At the harmonic transition-state theory on r2SCAN+rVV10//rev-vdW-DF2 level, the reaction NiCp(NO)* → Ni(Cp)* + NO* on Al/Ni-terminated NiAl(110) precovered with 6.4 CH3 per nm² (0.94 nm² cell) (remark: the same calculation in rev-vdW-DF2 missed its lab check on clean surfaces' barriers; the saddle has no imaginary mode on a rigid slab; may be too fast, as any rise to the separated fragments isn't counted) shows a log10 of the rate constant of the forward reaction in s⁻¹ at 200 °C of 4.3, a log10 of the rate constant of the forward reaction in s⁻¹ at 300 °C of 5.8, a log10 of the rate constant of the forward reaction in s⁻¹ at 400 °C of 6.9 and a common logarithm of the reaction probability per surface collision from the gas phase at 300 °C, layer blocking not included of 0.0.